Calculated properties

With PBE0-D3(BJ)//ωB97X-D3(BJ), we obtain for the gas-phase protolysis Cu(P(CH3)3)Cp + HCl → Cu(P(CH3)3)Cl + CpH (remark: the same calculation in ωB97M-V missed its lab check on activation energies) a singlet TS enthalpy relative to isolated reactants (T = 298 K) of -13.3 kJ/mol. Calculations on N at the O position in α-SnO in P4/nmm, No. 129 (charge -1, S4 but nearly D2d symmetry, local vibrational mode: the only one, 2-fold degenerate) with HSE06 at r²SCAN's lattice (remark: its lab check passed, but had no case like this) yield a mode frequency (harmonic) of 571 1/cm. Calculations on a C atom (in C8H12Pt; bonded to H and 2 C, and to Ru of the surface; C-C 1.46 to 1.47 Å, C-surface Ru 2.33 Å) of reacted Pt(MeCp)Me3 (split into C8H12Pt (on Al and Ru), CH3 (on Al and Ru) and H (on Ru)) on pristine RuAl(110) (coverage 1.00 per nm²) with RPBE ΔSCF on r²SCAN+rVV10 geometries (remark: not checked against measurements; other products may be lower) yield a core-level C 1s binding-energy shift (relative to C bonded to H, 2 C and Pt in gaseous Pt(MeCp)Me3, a mean over 2 such atoms, after adding the adsorbate-free surface's work function) of -1.86 eV. Calculations on the first intermediate in the aqueous cleavage of the Si-C bond of Si(OH)2F-CH2SiH3 (a cluster model of SiC or SiCO) by two HF (3 further explicit waters, etchant at 1 mol/L, its parts already together, associative path; at this point: adduct) with B3LYP-D4/C-PCM yield a length of the Si–C bond to the leaving group of 1.869 Å. With PBEsol on HSE06 geometries, we obtain for Al at the Si position next to Al at the Si position in HfSiO4 in I4_1/amd, No. 141 (charge -1, spin 1/2, about Cs symmetry, nucleus: Si with 4 O at 1.62 to 1.63 Å, 3.95 Å from the atom with the most spin) (remark: this charge is never the stable one; the isotropic part lacks core polarization) an isotropic hyperfine constant a(²⁹Si) of 0.67 MHz and a ²⁹Si anisotropic hyperfine parameter b (with A∥ = a + 2b) of -0.13 MHz. Calculations on C diffusion in bulk Ir with rev-vdW-DF2 (remark: the same calculation in r2SCAN missed its lab check) yield a ΔE_sub of C relative to the most stable C state there of 0.78 eV and an energy of interstitial C above the most favourable C configuration there of 0.00 eV. With r2SCAN, we obtain for Ti on Ir's site in IrSi in Pnma (remark: not checked against measurements) a solution energy of Ti relative to bulk Ti and bulk Ir of -0.02 eV. Calculations on an O vacancy next to W at the Hf position in ordered Hf0.5Zr0.5O2 in Pc, No. 7 (polar orthorhombic phase, Hf and Zr in alternate (001) planes, charge 0, spin 1, on the O site with 2 Hf and 2 Zr at a mean 2.19 Å, about C1 symmetry, nucleus: Zr with 6 O at 2.07 to 2.21 Å, 3.33 Å from the atom with the most spin) with r²SCAN on HSE06 geometries yield an atomic spin population (Voronoi partitioning) of -0.019 electrons. Calculations on an ordered monolayer of the alkene C9H10 (Si-H* + R-CH=CH2 → Si-CH2CH2R*, R = benzyl) on H-passivated Si(100)-2×1 surface with H–Si–Si–H dimers (3.38 molecules per nm², 2 per cell) with BEEF-vdW on rev-vdW-DF2 geometries (remark: not checked against measurements) yield an energy change per molecule on reaction of the gas with the uncoated surface (negative if energy is released) of -1.60 eV. Calculations on Rh on C's site in C in Fd-3m (charge 0, spin 1/2, about C3v symmetry, nucleus: C with 4 C at 1.52 to 1.55 Å, 5.44 Å from the atom with the most spin, mean of 3 alike) with r²SCAN on HSE06 geometries yield an atomic spin population (Voronoi partitioning) of 0.009 electrons. Calculations on the surface reaction NH2(a) → NH(a) + H(a) on Ru(10-15) at a pre-existing NH coverage of 8.9 nm⁻² (1.35 nm² cell) with optB88-vdW//rev-vdW-DF2 (remark: not checked against measurements; the layer rearranges into a higher form than its reference, and a lower one may exist) yield a ΔE_rxn (species adsorbed separately) of 0.46 eV. Calculations on W at the Al position in 2H-AlN (charge +1, spin 1, about C3v symmetry, nucleus: W with 5 N at 1.97 to 2.72 Å, part of the defect and with the most spin) with DD-PBE0 on HSE06 geometries (remark: transition-metal guests' couplings missed their lab check; the orbital term is left out, and may be large; the isotropic part lacks core polarization) yield an anisotropic ¹⁸³W hyperfine coupling constant b (A∥ = a + 2b) of 10.8 MHz. With optB86b-vdW, we obtain for a bilayer of MoSiGeN4 (N-Si-N-Mo-N-Ge-N from the bottom) on WSi2N4 in AbBcBbA CaAbAaC stacking (sites lettered from the bottom, anions in capitals, strained to a common lattice) (remark: not checked against measurements) an E_v vs. top-surface vacuum level of -5.934 eV and a CBM vs. vacuum (top surface) of -4.474 eV. With r²SCAN on HSE06 geometries, we obtain for Pt at the Si position in zincblende SiC (3C polytype, charge 0, spin 1, about Cs symmetry, nucleus: C with 4 Si at 1.88 to 1.89 Å, 4.76 Å from the atom with the most spin, mean of 4 alike, the higher in isotropic coupling's size of 2 such) (remark: the ground state is unsure) an atomic spin population (Voronoi partitioning) of 0.014 electrons. Calculations on Cd on Ga's site in zinc-blende GaP in F-43m (charge -1) with r2SCAN yield an average partial charge from Bader analysis of 4 phosphorus atoms 2.5 Å away from the defect center of -0.81 e and an average partial charge from Bader analysis of 12 gallium atoms 3.9 Å away from the defect center of 0.80 e. Calculations on the reaction [Sn(C2H4O2)(OH)(H2O)2]⁺ ⇌ [Sn(C2H3O2)(OH)(H2O)] + H2O + H⁺ in aqueous solution (ligand, in any protonation state: acetate) with LC-ωPBE-D3(BJ)/SMD//B3LYP-D4 with no outer waters and a literature proton hydration energy (remark: the same calculation in ωB97M-V/SMD missed its lab check; the method's mean absolute error on like measurements is 4.1 log units) yield an acid dissociation constant (pKa) at 25 °C of 0.6. Calculations on Sc at the Al position in MgAl2O4 spinel in Fd-3m, No. 227 with DD-RSH-CAM (remark: this charge state isn't settled) yield a nearest-neighbour Sc–O distance, charge state -1 of 2.13 Å and a Δr(Sc) from the lattice site, q = -1 of 0.00 Å. With r²SCAN on r²SCAN+rVV10 geometries, we obtain for an O atom (bonded to C and Ge) of intact adsorbed Ge(OMe)4 on adsorbate-free Cu(111) (coverage 1.14 per nm²) (remark: at best metastable, as a reacted form is lower; the hole is probably overscreened in this small cell) an O Bader charge (core-hole state, incl. hole charge) of -0.70 e and a gain in QTAIM electron population of the adsorbate due to the core hole (exaggerates the charge transfer) of 0.66. With r²SCAN+rVV10, we obtain for the etch step (*Ge)(*GeH)2Ge• + NF3(g) → (*Ge)(*GeH)2GeF + NF2(g) (the dangling bond taking F from NF3) on slab of Ge(110) whose top-layer atoms are each capped with one H (1.36 nm² cell) a new Ge-F bond length in the product of 1.78 Å. With optB88-vdW//rev-vdW-DF2, we obtain for CH3CH2I(ads) → CH2CH2I(ads) + H(ads) on Me-amd-precovered (2.5 nm⁻²) Rh(111) (1.57 nm² cell, Me-amd: N,N'-dimethylacetamidinate) (remark: the same calculation in rev-vdW-DF2 missed its lab check on clean surfaces' barriers; a reactant or product has no intact minimum; the clean surface's cell may differ in width) a transition-state destabilisation relative to the clean surface, both energies referenced to the gas (positive = less stable) of 1.01 eV. Calculations on an O vacancy with added N near the interface of amorphous Al2O3 on amorphous InGaZnO4 (1.5 Å into the amorphous InGaZnO4 from interface 1) with HSE06 (remark: one site in one model; the defect moves or rebonds away from this site; this method missed its lab check) yield an isotropic hyperfine coupling constant A_iso of the 14N nucleus with the most spin density, charge state +4 of 46.3 MHz. With r2SCAN, we obtain for an interstitial Be atom next to Zn at the Ga position in wurtzite GaN in P6_3mc, No. 186 (charge +1, Cs symmetry, local vibrational mode: the highest of 7) a mode kinetic energy fraction on the defect Be of 0.68, a mode kinetic energy fraction on N at 1.65 Å from the defect Be atom (higher value of 2 such neighbors) of 0.13, a fractional contribution to the mode's kinetic energy from the smaller contributor of 2 nitrogen atoms 1.65 Å from the defect's beryllium of 0.12 and a polar angle θ of the displacement relative to c (defect Be) of 90 °. Calculations on interstitial C at the Si-terminated CoSi2(111) ∥ N-terminated WC-prototype TaN(0001) coincidence interface (one solute atom per 0.86 nm², matched at 7:12 surface cells, rotated by 10.9°, TaN strained by -2.2% and -2.2%) with r2SCAN (remark: not checked against measurements; an idealized interface, with no sites tried inside the TaN; it's nearly two separate defects in one place; a lower structure may exist; the clean interface may be only metastable) yield a segregation energy from its most stable form, which pushes one Co off its site into an interstice, in bulk CoSi2 (negative if bound) (most stable site) of -2.44 eV. With ωB97M-V/SMD//B3LYP-D4 with no outer waters and a literature proton hydration energy, we obtain for the aqueous half-reaction [WOF(OH)3]⁻ + H2O + e⁻ ⇌ [WF(OH)5]²⁻ (remark: this method missed its lab check; the method's mean absolute error on like measurements is 0.49 V) a standard electrode potential vs SHE of -1.77 V.